Hf$_{2}$O$_{5}$Pb (Amm2, No. 38); r²SCAN with spin-orbit coupling; Rashba coefficient of the valence edge in r2SCAN: 0.16 eV Å; valley splitting of the valence edge in r2SCAN: 0.000 meV